Task: estimate the MACE-MPA-0 (machine-learned potential) result for InGaAs2 (P3m1).
Answer: volume 27 Å³ per atom

Task: estimate the LAK result for MnCo2NiB2 (Cm) (remark: doubtful).
Answer: volume 9 Å³ per atom

Task: estimate the PET-OMat-S (machine-learned potential) result for CrCuTe2 (P4/mmm).
Answer: volume 22 Å³ per atom

Task: estimate the PET-OMat-S (machine-learned potential) result for AuCo4GaS8 (F-43m) (pressure: 8 GPa).
Answer: volume 15 Å³ per atom